First-principles data

- Ga-As bond breaking by OH⁻(aq) in GaAs modeled as a GaCl2(H2O)-AsH2 cluster, extra explicit H2O: 3, etchant: 1 mol/L, reaction type: hydrolysis: LC-ωPBE-D3(BJ)/SMD//B3LYP-D4 (remark: this method missed its lab check; the metal has fewer neighbors than in many solids, so may react far more easily than its film; the metal may hold too few waters; ωB97M-V's barriers on metals are below measured ones) common logarithm of the transition-state theory (TST) rate per bond per second in 1 molar etchant at 25 °C -6.2
- P–O bond rupture on acid hydrolysis of PH(O)(OCH2CH3)-OCH2CH3 with H3O⁺ in aqueous medium, 3 added explicit waters, c(etchant) = 1 mol/L, along the associative path: PBE0-D3(BJ)/SMD//B3LYP-D4 (remark: this method missed its lab check; probably too high, as the hydronium must stay beside the bond) common logarithm of the transition-state theory (TST) rate per bond per second in 1 molar etchant at 25 °C -8.1
- aqueous cleavage of the Ti-O bond of Ti(OH)3-OTi(OH)3 (a cluster model of TiO2) by oxalic acid, plus 3 explicit H2O, etchant conc. 1 M, route beginning with attachment of the incoming group to the metal: r2SCAN-D4/SMD//B3LYP-D4 (remark: this method missed its lab check; the change with temperature is unreliable; the metal has fewer neighbors than in many solids, so may react far more easily than its film; the metal may hold too few waters; ωB97M-V's barriers on metals are below measured ones; forms with a further bridge, which can be much lower, were left out) common logarithm of the transition-state theory (TST) rate per bond per second in 1 molar etchant at 80 °C 4.3
- wet chemical oxidation of the In-Sb bond in InSb (cluster model In(OH)2(H2O)-SbH2) by aqueous H2O2, 3 additional explicit water molecules, 1 M etchant, stepwise oxidation: LC-ωPBE-D3(BJ)/SMD//B3LYP-D4 (remark: this method missed its lab check; the change with temperature is unreliable; the metal has fewer neighbors than in many solids, so may react far more easily than its film; the metal may hold too few waters; ωB97M-V's barriers on metals are below measured ones) common logarithm of the transition-state theory (TST) rate per bond per second in 1 molar etchant at 80 °C -7.7